First-principles data

SnTi2N (#160)
functional: MS-B86bl
remark: doubtful: it includes the strain energy of another functional's geometry
ΔE_f: -1.04 eV/atom

GaIn2Zr (#139)
functional: DFT-r2SCAN
ΔE_f: -0.40 eV/atom

Nb2Ta2CN3 (#8)
functional: DFT-HSE06
remark: doubtful: it includes the strain energy of another functional's geometry
ΔE_f: -1.13 eV/atom

RhLaGe (#12)
functional: PET-MAD-S 1.6 (machine-learned potential)
ΔE_f: -0.96 eV/atom

sodium hexachloropalladate (Na2PdCl6) (#148), two-dimensional crystal, 1-layer
functional: r2SCAN+D3(BJ)
ΔE_f: -1.24 eV/atom

Cu3Na3P2Se8 (#1)
functional: DFT-PBEsol
ΔE_f: -0.41 eV/atom

LaSbO4 (C2/c)
functional: rSCAN
remark: doubtful: it includes the strain energy of another functional's geometry
ΔE_f: -2.63 eV/atom

InCuAgSc (#216)
functional: DFT-r2SCAN
ΔE_f: -0.32 eV/atom

Ag2In4AsPTe4 (C222)
functional: DFT-r2SCAN
ΔE_f: -0.36 eV/atom

ZrCaAsPO8 (#8)
functional: DFT-r2SCAN
ΔE_f: -2.73 eV/atom

Ti2WSiC4 (#156)
functional: DFT-PBEsol
ΔE_f: 0.06 eV/atom

CsRbAg6Se4 (Cm)
functional: MS-B86bl
remark: doubtful: it includes the strain energy of another functional's geometry
ΔE_f: -0.40 eV/atom